| crystal | space group | case | theory | remark | result |
|---|---|---|---|---|---|
| ferroelectric LiNbO3 | R3c | Er on Li's site | DD-RSH-CAM | a further charge may be stable | highest thermodynamically stable charge state 2 e; lowest stable charge state q 0.00 e |
| cubic ordered Mg0.125Zn0.875Se | F-43m | arsenic atom occupying a selenium lattice site, ordered alloy, 16e Wyckoff site, 4-fold Zn coordination, average bond length 2.47 Å | HSE06 hybrid DFT | not checked against measurements | highest thermodynamically stable charge state 1 e; lowest stable charge state q -1 e |
| anatase titanium(IV) oxide | - | gold atom occupying a titanium lattice site | HSE06 hybrid DFT | a further charge may be stable | highest thermodynamically stable charge state 1 e; lowest stable charge state q -3 e |
| 2H-molybdenum(IV) selenide | P63/mmc | nickel atom occupying a molybdenum lattice site | HSE06 hybrid DFT | a charge may not be stable; this method missed its lab check | highest thermodynamically stable charge state 1 e; lowest stable charge state q -2 e |
| cubic ordered AlSb0.75As0.25 | P-43m | cobalt atom occupying an aluminum lattice site, ordered phase of the alloy | DD-RSH-CAM | this method missed its lab check | highest thermodynamically stable charge state 0.00 e; lowest stable charge state q -1 e |
| triclinic ordered GeSe0.25S0.75 | P-1 | scandium atom occupying a germanium lattice site, ordered alloy, Wyckoff position 2i, coordinated by 3 S at an average distance of 2.44 Å | HSE06 hybrid DFT | a further charge may be stable; this method missed its lab check | highest thermodynamically stable charge state 1 e; lowest stable charge state q 0.00 e |
| zinc-blende aluminium antimonide | - | iodine atom occupying an antimony lattice site | HSE06 hybrid DFT | a further charge may be stable | highest thermodynamically stable charge state 2 e |
| zinc-blende ZnS | F-43m | barium atom occupying a zinc lattice site | r2SCAN with HSE06 band edges | a charge may not be stable | highest thermodynamically stable charge state 2 e |
| monoclinic ordered Ga0.125Al0.875N | Cm | gold in an interstitial position, ordered phase of the alloy | DD-RSH-CAM | a lower state may be missing; a further charge may be stable; this method missed its lab check | highest thermodynamically stable charge state 1 e; lowest stable charge state q -1 e |
| GaAl3P4 | P-43m | Fe on Al's site, an ordered alloy | HSE06 hybrid DFT | this method missed its lab check | highest thermodynamically stable charge state 0.00 e; lowest stable charge state q -1 e |
| YAG (yttrium aluminium garnet) | Ia-3d | cobalt atom occupying an yttrium lattice site | DD-RSH-CAM | the carriers may be the host's own; a charge may not be stable; a further charge may be stable; this method missed its lab check | highest thermodynamically stable charge state 2 e |
| alpha-gallium sesquioxide | R-3c | gadolinium atom occupying a gallium lattice site | HSE06 hybrid DFT | a further charge may be stable | highest thermodynamically stable charge state 1 e |
| cubic ordered AlSb0.125As0.875 | F-43m | phosphorus atom occupying an aluminum lattice site, ordered alloy, 16e site, 3 As + 1 Sb neighbours at a mean 2.49 Å | DD-RSH-CAM | - | highest thermodynamically stable charge state 2 e; lowest stable charge state q 0.00 e |
| stibnite diantimony trisulfide | Pnma | zinc atom occupying an antimony lattice site, 4c Wyckoff site, 6 S neighbors, mean distance 2.84 Å | DD-RSH-CAM | this method missed its lab check | highest thermodynamically stable charge state 1 e; lowest stable charge state q -1 e |
| cubic ordered In0.25Al0.75As | P-43m | copper atom occupying an aluminum lattice site, ordered phase of the alloy | DD-RSH-CAM | this method missed its lab check | highest thermodynamically stable charge state 0.00 e; lowest stable charge state q -2 e |
| cubic ordered Mg0.25Zn0.75Se | P-43m | nickel in an interstitial position, ordered phase of the alloy | DD-RSH-CAM | a lower state may be missing; a further charge may be stable; this method missed its lab check | highest thermodynamically stable charge state 2 e; lowest stable charge state q 0.00 e |